DFT results

Within DFT-PBEsol, orthorhombic HfCuZn (Immm) (remark: without LO-TO splitting) is found to have a highest Γ-point phonon frequency of 233 cm⁻¹.